Within r2SCAN meta-GGA, a substitutional Se impurity at the O site in AgSO4 [I-4] (on 1 of 16 sublattice sites) is found to have a unit-cell edge length c of 5.249 Å, a mean distance between the dopant and the closest atom of 2.295 Å and a ΔV/V (per-atom volumes) of 12.43 %.
Within HSE06 hybrid DFT, a substitutional Br impurity at the Cl site in InNa3Cl6 [R-3] (on 1 of 18 sublattice sites) (remark: doubtful: two programs disagree under PBEsol) is found to have a unit-cell edge length c of 17.98 Å.